First-principles data

interstitial O near the interface of Al2O3 on cation-terminated In0.5Ga0.5As(001), 0.7 Å into the In0.5Ga0.5As from interface 2, the lower cation-terminated (001) face of In0.5Ga0.5As against Al2O3, bonded to 1 Al + 1 Ga + 1 In at charge 0, bonded to 1 Al + 1 Ga at charge -2; HSE06 (remark: one site in one model; one charge is only metastable; the defect moves or rebonds away from this site; this method missed its lab check); vertical level above valence band of In0.5Ga0.5As (charge -1 to 0): 0.78 eV; relaxation energy after the vertical transition (charge -1 to 0): 0.48 eV; mass-weighted displacement ΔQ between the charge states (0/-1): 6.0 amu^½ Å